First-principles data

Q: What does SevenNet-0 (machine-learned potential) give for cubic hafnium oxide (Fm-3m)?
A: The ΔE (vs. Pca21 phase) is 60.11 meV per atom.